Calculated properties

With r2SCAN+U, we obtain for VFe<sub>2</sub>O<sub>4</sub> (Cm) (remark: the magnetic order is undecided) a magnetic moment of 0.29 μB/atom. Experiment gives VFe2O4 (spinel, Fd-3m) a saturation moment per atom of 0.103 μB (4.2 K).
Calculations on Pd<sub>4</sub>Ag<sub>3</sub>O<sub>12</sub> (Immm) with PBEsol yield a magnetic moment of 0.00 μB/atom.
Calculations on RhTeI (P3m1) with r2SCAN+D4 yield a magnetic moment of 0.00 μB/atom.
Calculations on CdPdMg (P-3m1) with r²SCAN yield a magnetic moment of 0.00 μB/atom.
Calculations on Pb<sub>2</sub>BF<sub>6</sub>I (Cmm2) with optB86b-vdW yield a magnetic moment of 0.00 μB/atom.
With r²SCAN, we obtain for K2CoO2 (Pnma) a magnetic moment of 0.00 μB/atom.
Calculations on ScFe2Rh5 (P4/mmm) with PBE yield a magnetic moment of 0.00 μB/atom.
Calculations on B<sub>2</sub>Te<sub>2</sub>O<sub>7</sub> (C2) with r²SCAN yield a magnetic moment of 0.00 μB/atom.
With PBEsol, we obtain for SnLi<sub>4</sub>S<sub>4</sub> (Fmm2) a magnetic moment of 0.00 μB/atom.
Calculations on MgBe2O3 (Cc) with HSE06 yield a magnetic moment of 0.00 μB/atom.
With r²SCAN, we obtain for Cu<sub>2</sub>La<sub>2</sub>KAs<sub>3</sub> (R-3m) a magnetic moment of 0.00 μB/atom.
Calculations on Ni<sub>3</sub>LiSi (R3m) with r²SCAN yield a magnetic moment of 0.00 μB/atom.